{"formula": "ScIn₂AlN₄", "sg": "R3m", "xc": "mBEEF", "remark": "doubtful", "mean electron mass [electron masses]": 0.21}
{"formula": "PbSn₅Se₆", "sg": "C2/m", "case": "+1.2% shear strain between [001] and [010]", "xc": "r2SCAN meta-GGA", "lowest optical phonon at the zone centre (negative if imaginary) [cm⁻¹]": -51.98}